According to r2SCAN on HSE06 geometries, the nitrogen-copper pair (N_O–Cu_i) in corundum (Al2O3) (charge -1, spin 1/2, about C1 symmetry, nucleus: O with 4 Al at 1.85 to 2.00 Å, 1.9 Å from the atom with the most spin) (remark: this charge is never the stable one; in a test radical the isotropic part was over 25% off the all-electron value) has an a_iso(¹⁷O) of -31.9 MHz and an axial component of the ¹⁷O hyperfine tensor, (A∥ − A_iso)/2 of -2.16 MHz. According to r2SCAN+rVV10//rev-vdW-DF2, F transfer from adsorbed SiF3CH3 to the Ni/Si-terminated NiSi(010) surface (unit cell with b < a < c) to give SiF2CH3* and F* (remark: the same calculation in rev-vdW-DF2 missed its lab check) has an activation energy from the adsorbed reactant of 0.73 eV and a saddle-point energy with respect to the gaseous reactant of 0.39 eV.